| Formula | Symmetry | Case | Functional | Remark | Result |
|---|---|---|---|---|---|
| IrNi2Zn4 | I4/mmm | Ru substituting for Ir, 1 in 4 | PET-OMat-S (machine-learned potential) | - | substitution energy 0.63 eV |
| Ag2HgSiSe3Te | Cm | Br substituting for Se (site 2 of 2), 1 in 12 | DFT (r2SCAN) | doubtful: a label or description may not fit the structure that was computed | mean distance from the doped site to its 4 nearest neighbours 3.094 Å |
| Ni2Si3 | P63/mmc, No. 194 | Pt(Ni), 1/12 substitution | OFR2 | doubtful: it includes the strain energy of another functional's geometry | substitution energy -0.18 eV |
| HfS3Se7Sn4 | P3m1, No. 156 | - | r2SCANh | - | calculated widest gap near the Fermi level 0.976 eV; calculated gap between filled and empty levels 0.976 eV |
| MoSe2Te2W | C2/m, No. 12 | 2D sheet, 1-layer | HSE06+D3 | doubtful | electron affinity 3.93 eV |
| Ag2Al2S2SeTe | P1, No. 1 | - | hybrid DFT (HSE06) | - | bulk modulus 56 GPa |
| Ni3ZnAl2 | P4/mmm | (110) surface, 8.1 Å film | DFT (PBEsol) | - | surface energy 1.78 J/m2 |
| CaCdPH | P63mc | (11-20) surface, 8.4 Å film | HISS | - | ionization potential 4.96 eV |
| Ca3Ge2In3Ir | P-62m, No. 189 | - | r2SCAN+SOC | - | calculated band gap 0.00 eV |
| IrMgZn(110) surface | I4mm, No. 107 | 17.8-Å-thick slab | hybrid DFT (HSE06) | - | density of states within about 0.2 eV of the Fermi level 0.283 states/eV per atom |
| In5Nb2 | - | (100)-cut slab, ~10 Å thick, outermost In replaced by Ga | HSEsol | - | calculated band gap 0.00 eV |
| MgBiO3 | R3 | Ca substituting for Mg (site 1 of 2), 1 in 8 | PET-OMat-S (machine-learned potential) | - | substitution energy -1.02 eV |
| ClHMnO | Cmc21, No. 36 | Fe(Mn), 1/8 substitution | DFT (r2SCAN) | - | substitution energy 1.62 eV |
| AuSbSn4(001) surface | C2/c, No. 15 | 11.8-Å-thick slab | DFT (r2SCAN) | - | density of states within about 0.2 eV of the Fermi level 0.443 states/eV per atom |
| MnS2 | R-3m, No. 166 | 2D sheet, 1-layer | DFT (LDA) | - | density of states within about 0.2 eV of the Fermi level 0.443 states/eV per atom; spin polarisation near the Fermi level -28.01 %; largest spin moment on one atom 2.731 μB |
| Ge2MoO6(001) surface | C2/c, No. 15 | 7.9-Å-thick slab | DFT (r2SCAN) | - | mean distance to the nearest neighbour 1.764 Å; distance between the film's outermost nuclei 7.460 Å; shortest distance between two atoms 1.692 Å |